According to HSE06 on r²SCAN geometries, an O atom (bonded to 1 Ga and 2 Zn; 3.09 Å from the defect) at interstitial H (charge +1; as a hydroxyl; nearest metals Zn at 2.4 Å, Ga at 2.5 Å, Zn at 2.6 Å, Zn at 2.8 Å and Zn at 2.9 Å) in amorphous multicomponent oxide with In, Ga and Zn cations in a mole ratio of 1:3:6 (remark: such values missed their lab check; a learned potential made the glass) has a ¹⁷O NMR quadrupolar coupling parameter C_Q of 4.02 MHz.

According to transition-state theory on HSE06-D3(BJ)//r²SCAN+rVV10, the reaction MoO2Cl2 → MoO2Cl2* (in which the surface's O-Si bond parts) at a full inhibitor layer of aniline (bound by aniline → C6H6N* + H*; 1.4 per nm²) on amorphous SiO₂ after drying, with exposed, strained Si and a free OH coverage of 1.4 per nm² (lateral cell area 1.45 nm², under 10 Pa of gas) (remark: not checked against measurements; one patch of a glass that a learned potential made; the product can fall back, so it assumes a further step that takes 1 s; the slab has a lower form; with estimated vibrations) has a log10 of the net rate per site in s⁻¹ at 250 °C, ignoring competing reactions of -3.2, a log10 of the net rate per site in s⁻¹ at 400 °C, ignoring competing reactions of -5.7 and a log10 of the net rate per site in s⁻¹ at 550 °C, ignoring competing reactions of -7.2.

At the r²SCAN+rVV10 level, CdMe2 adsorbed on bare Cu(111) (intact molecule, surface coverage 1.14 nm^-2) (remark: at best metastable, as a reacted form is lower in r2SCAN+rVV10) shows a slab deformation energy of 0.01 eV, an adsorbate preparation energy of 0.21 eV, an interaction term of the adsorption energy, with adsorbate and surface in their deformed geometries of -1.11 eV and a dispersion component of the adsorption energy from the nonlocal correlation functional of -0.42 eV.

At the PBEsol on HSE06 geometries level, a vacancy of O next to a vacancy of O in HfO2 in Pca21 (charge +1, spin 1/2, on the O site with 3 Hf at a mean 2.10 Å and the O site with 4 Hf at a mean 2.18 Å, about C1 symmetry, nucleus: Hf with 6 O at 2.03 to 2.20 Å, 5.12 Å from the atom with the most spin) (remark: the electron may be partly the host's own) shows a Voronoi spin population of the atom of 0.025 electrons.

At the r²SCAN+rVV10 level, the etch step CH3Cl(g) → CH3 (on 1 O) + Cl (on 2 Zn) (CH3Cl breaking its C-Cl bond) on bare wurtzite ZnO(10-10) (1.34 nm² cell) shows an out-of-plane dipole change per cell with the reaction products still adsorbed (relative to the surface before reaction, positive outwards) of -0.02 e Å.

At the ωB97M-V with measured sublimation enthalpies level, the reaction 2 Al(CH3)3(g) + MoO2F2(g) → Mo(s) + 2 AlF(g) + 2 CO(g) + 3 H2(g) + 4 CH3(g) (remark: this method missed its lab check) shows a ΔH(298 K) of reaction of 9.19 eV.

At the r²SCAN+rVV10 level, wurtzite Al0.75Sc0.25N with Zr on 6.25% of the cation sites and compensating vacancies on 2.08% of the cation sites ((0001) film at 0% biaxial strain, one quasi-random Al32Sc12Zr3N48 cell) (remark: not checked against measurements) shows a longitudinal wave velocity along the c axis at constant electric displacement of 8.79 km s⁻¹.

At the transition-state theory on optB88-vdW//r²SCAN+rVV10 level, the reaction PhSH → SPh* + H* (by S-H scission; PhSH = benzenethiol) on bare (0001) face of ruthenium (lateral cell area 1.01 nm², under 10 Pa of gas) (remark: r2SCAN+rVV10 missed its lab check on sticking probabilities; the saddle may be that of another motion) shows a log10 of the net rate per site in s⁻¹ at 150 °C, ignoring competing reactions of 4.4, a log10 of the net rate per site in s⁻¹ at 250 °C, ignoring competing reactions of 4.3, a log10 of the net rate per site in s⁻¹ at 350 °C, ignoring competing reactions of 4.3 and a log10 of the net rate per site in s⁻¹ at 450 °C, ignoring competing reactions of 4.3.